Simulation summary

Calculations on rhombohedral uranium difluoride dioxide (#166) with HISS yield a computed band-gap energy of 6.4 eV.
With r2SCAN, we obtain for the (010) surface of Mg5Rh6Si (Cmmm) (19.3 Å film) a work function φ of 4.2 eV.